Computed values

Q: What does LDA give for a substitutional arsenic impurity at the phosphorus site (4-fold site) in Cu4GeP3Sr2 (P-4m2) (substitution level 1/12) (remark: doubtful: it includes the strain energy of another functional's geometry)?
A: The substitution energy is 0.09 eV.

Q: What does LDA give for a substitutional titanium impurity at the cobalt site in Co-Sn compound CoSn2 (I4/mcm) (substitution level 1/8) (remark: doubtful: it includes the strain energy of another functional's geometry)?
A: The substitution energy is -0.49 eV.

Task: estimate the r2SCAN+rVV10 result for a substitutional manganese impurity at the magnesium site in anti-bixbyite Mg3N2 (substitution level 1/24).
Answer: substitution energy 0.95 eV

Q: What does HSE give for a substitutional germanium impurity at the nitrogen site (site 5 of 6) in barium nitride (BaN6) (P2_1/m) (substitution level 1/48)?
A: The substitution energy is 4.03 eV.